We ran DFT-LDA on BaSrTiSnO6 (space group F-43m) (remark: doubtful: the cell and its end members may not have kept one structure) and found that its energy relative to the composition-weighted average of Ba₂TiSnO₆ and Sr₂TiSnO₆ in their Fm-3m forms is 6.073 meV per atom.